Simulation summary

formula & space group & system & expt. & theory & computed band gap [eV] \\
\hline
BiSeCl & Pnma & at 1.5 GPa & - & PBE & 1.6 \\
Pt2PdGe2 & Amm2 & at 2.5 GPa & - & PBEsol & 0.0 \\
CuNiSeTe & R3m & at 12 GPa & - & PW91 & 0.0 \\
Sc2InAl2N5 & R3m & - & - & r2SCAN & 1.3 \\
CdIn2Se4 & Ama2 & - & CdIn2Se4 (pseudocubic, P-42m): band gap 1.61 eV (300 K, indirect, optical) & WC & 0.4 \\
Sr2HgP2 & Ibam & - & - & mBJ & 1.0 \\
zincite (ZnO) & - & - & band gap 3.37 eV (wurtzite) & PBE0@PBE & 3.2 \\
WO2Cl & P4/mmm & - & - & PW91 & 0.0 \\